Computed values

HBr adsorbed on an α-cristobalite SiO2(101) slab carrying 4.9 Si-CH3 per nm², coverage 0.61 per nm², intact; rev-vdW-DF2//r²SCAN+rVV10 (remark: not checked against measurements); adsorption energy E_ads (negative = exothermic): -0.28 eV